- InSc3O6 (R-3, no. 148): DFT-PBEsol atomic volume 12 Å³ per atom
- stannite-type Cu2HgSiTe4: PBE+D3 atomic volume 28 Å³ per atom